Computed values

Within r2SCAN+rVV10, the band of the Si-O stretch of O bonded to Hf and Si (mixed with the Hf-O stretch of O bonded to Hf and Si; one mode per cell) at the reacting site before the step O-HfCl3* + N2H4 → O-HfCl2(NHNH2)* + HCl (earlier: HfCl4 binds at O-H and loses Cl as HCl) on α-cristobalite SiO2(101) surface with 4.9 single silanol groups per nm² (computational cell 1.6 nm² in area) is found to have a bond length averaged over the stretching bonds of 1.620 angstrom, a longitudinal Cartesian force constant between the bonded atoms of 23.5 eV/Å² and a relative contribution of the named vibration to the band of 54 %.